Computed values

At the one-shot HSE06 on r2SCAN+rVV10 orbitals and geometries level, a slab model of the monoclinic HfO2 (-111) surface (P21/c, free-standing, 6 cation layers) (2×1, no adsorbates, 2 La_Hf + 1 V_O / 87 Å², dopants in the outermost cation layer) (remark: the same calculation in r2SCAN+rVV10 missed its lab check) shows a relative energy of La at this site vs. the film center (negative if more stable here) of -1.913 eV per La.

According to r2SCAN on r2SCAN+rVV10 geometries, a suspended 6-cation-layer-thick TiO2 membrane cut parallel to the (101) plane of anatase (I41/amd) (2×1 cell, bare, 1 La on Ti sites and 1 F on O sites per 39 Å² cell, dopants in the outermost cation layer) (remark: the same calculation in r2SCAN+rVV10 missed its lab check) has a relative energy of La at this site vs. the film center (negative if more stable here) of -1.700 eV per La.

At the r2SCAN on r2SCAN+rVV10 geometries level, a free-standing (101) film of 6 cation layers cut from tetragonal (P42/nmc) Hf0.5Zr0.5O2 (indexed on a 3.6 × 3.6 × 5.2 Å cell, Hf and Zr in alternate planes, bare, doped with 1 La for Hf and 1 F for O per 45 Å² cell, dopants in the second cation layer) (remark: the same calculation in r2SCAN+rVV10 missed its lab check; includes a move of the F to the surface; the doped film is only metastable with the dopants in the middle) shows a relative energy of La at this site vs. the film center (negative if more stable here) of -0.233 eV per La.

According to PBEsol on r2SCAN+rVV10 geometries, a freestanding (001)-oriented ZrO2 thin film 6 cation layers thick, cut from the ferroelectric orthorhombic Pca2_1 phase (polarization along the c axis, 1×2 cell, 2 added OH⁻ ions on the positive face and 2 added H⁺ ions on the negative face, 1 La_Zr with 1 H_i in the 53 Å² cell, dopants in the outer cation layer of the negative polar surface) (remark: the same calculation in r2SCAN+rVV10 missed its lab check; includes a rearrangement of a face with the dopants in the middle) has a relative energy of La at this site vs. the film center (negative if more stable here) of -1.622 eV per La.